crystal & system & functional & result \\
\hline
(111) face of germanium capped with hydrogen atoms & reaction SiCl4(g) + H* → SiCl3* + HCl(g) (exchange with a surface group; the two bonds swap partners) at a surface Ge atom, surface cell area 1.25 nm² & r²SCAN+rVV10 & R(Si-Ge) in the transition-state geometry, new bond 2.98 angstrom; R(Cl-H) in the transition-state geometry, new bond 1.80 angstrom; transition-state interatomic distance of the Si–Cl bond broken in the reaction 2.86 angstrom; transition-state interatomic distance of the Ge–H bond broken in the reaction 1.94 angstrom; lower bound on the TS imaginary frequency 713 cm⁻¹ \\
Cl-covered Si(001)-2×1 & reaction SiCl2(g) + Cl* → SiCl3* (insertion in a surface bond) at a surface Ge atom next to Ge, 2.36 nm² cell & r²SCAN+rVV10 & R(Si-Ge) in the transition-state geometry, new bond 2.90 angstrom; R(Si-Cl) in the transition-state geometry, new bond 2.50 angstrom; transition-state interatomic distance of the Ge–Cl bond broken in the reaction 2.32 angstrom; lower bound on the TS imaginary frequency 93 cm⁻¹ \\